DFT results

hydroxylated (0001) surface of α-Al₂O₃ with a bridging OH density of 15.3 nm⁻², surface O atom (bonded to 2 Al, and to Si of the adsorbate; accepting an H bond from O; 0.2 Å above the adsorbate-free surface's top heavy atom) beside the adsorbed product of the step O-H* + SiPh(OMe)3 → O-SiPh(OMe)2* + MeOH, 0.73 nm⁻² coverage by HSE06 ΔSCF on r2SCAN+rVV10 geometries (remark: its lab check passed, but had no case like this; the product may have lower forms) -> binding energy Eb of the oxygen 1s level with respect to the vacuum level of the surface without adsorbates (calibrated to one measured line) 535.20 eV, oxygen 1s core-electron binding energy shift (ΔCEBE) from the same level in the substrate 1.04 eV
amorphous SiO2 with 4.1 OH per nm², surface O atom (bonded to Si, and to Hf of the adsorbate; level with the adsorbate-free surface's top heavy atom) beside the adsorbed product of the step (O)2HfCl2* + H2O → (O)2HfCl(OH)* + HCl (earlier: HfCl4 binds at O-H and loses Cl as HCl, then the grafted group loses Cl as HCl to another O-H), coverage 0.69 per nm² by HSE06 ΔSCF on r2SCAN+rVV10 geometries (remark: its lab check passed, but had no case like this; one small patch, and a learned potential made the glass; the surface is metastable, as it has a lower form; the product may have lower forms) -> binding energy Eb of the oxygen 1s level with respect to the vacuum level of the surface without adsorbates (calibrated to one measured line) 537.35 eV, oxygen 1s core-electron binding energy shift (ΔCEBE) from the same level in the substrate -0.82 eV
OH-terminated m-HfO₂(1̄11) (terminal OH: 2.3 nm⁻², bridging OH: 2.3 nm⁻²), surface O atom (bonded to 3 Hf, and to Ru of the adsorbate; 1.4 Å below the adsorbate-free surface's top heavy atom; one of 2 alike) beside the adsorbed product of the step O-H* + RuCp2 → O-Ru(C5H5)* + CpH, 0.76 nm⁻² coverage by HSE06 ΔSCF on r2SCAN+rVV10 geometries (remark: its lab check passed, but had no case like this; the product may have lower forms) -> binding energy Eb of the oxygen 1s level with respect to the vacuum level of the surface without adsorbates (calibrated to one measured line) 535.14 eV, oxygen 1s core-electron binding energy shift (ΔCEBE) from the same level in the substrate -0.06 eV